First-principles data

Mo7Si15BAsO48 in P1 by r²SCAN+U → average volume per atom 12.0 Å3/atom